At the a mean-field microkinetic model on r2SCAN+rVV10//rev-vdW-DF2 (worse than guessing on published processes) level, the Ir(CH2CHCH2)(CO)3/SiH3N(CH3)2 thermal ALD process for IrSi on Si-terminated IrSi(011) (b < a < c) (doses: 10 Pa for 2 s then 100 Pa for 10 s, with 5 s purges) (remark: this model missed its lab check; growth from the precursor alone may be false; the model has no sink for the precursor's carbon, so any that stays limits growth; no growth of IrSi, with solid C favoured; that may be false, as this functional puts deposition too far uphill) shows a net Ir growth per cycle (100 °C) of 0.00 atoms/nm² and a net Si growth per cycle (100 °C) of 0.00 atoms/nm².
At the a mean-field microkinetic model on RPBE//rev-vdW-DF2 (worse than guessing on published processes) level, deposition of iridium on Ir(111) by thermal ALD cycles of cyclopentadienyl(1,5-cyclooctadiene)iridium/CH3CH2I/H2 (doses: 10 Pa for 2 s then 100 Pa for 10 s then 100 Pa for 10 s, with 5 s purges, cod: 1,5-cyclooctadiene) (remark: this model missed its lab check; the model has no sink for the precursor's carbon, so any that stays limits growth; no growth of Ir, with solid C favoured; that may be false, as this functional puts deposition too far uphill) shows a net Ir growth per cycle (200 °C) of 0.00 atoms/nm², a net Ir growth per cycle (300 °C) of 0.00 atoms/nm² and a net Ir growth per cycle (400 °C) of 0.00 atoms/nm².